crystal	symmetry	theory	result
C28H24CoN6O8	P-1	r2SCAN+rVV10	number of 2p electrons per nitrogen atom in filled states 3.6; barycentre of the filled part of the N 2p band referenced to the valence band edge Ev -5.13 eV; number of 1s electrons per hydrogen atom in filled states 0.6; barycentre of the filled part of the H 1s band referenced to the valence band edge Ev -7.20 eV; number of 3d electrons per cobalt atom in filled states 7.2; barycentre of the filled part of the Co 3d band referenced to the valence band edge Ev -1.77 eV
As1 Pd1 Ru1	F4̄3m	r2SCAN	number of 4d electrons per ruthenium atom in filled states 7.4; barycentre of the filled part of the Ru 4d band referenced to the Fermi energy -2.13 eV; number of 4d electrons per palladium atom in filled states 9.1; barycentre of the filled part of the Pd 4d band referenced to the Fermi energy -3.71 eV; number of 4s electrons per arsenic atom in filled states 1.5; barycentre of the filled part of the As 4s band referenced to the Fermi energy -12.65 eV